Simulation summary

Se6Ti2Zr (C2/m), +1% isotropic strain within the (001) plane; HSE06+D3(BJ) (remark: doubtful); calculated band gap 0.3 eV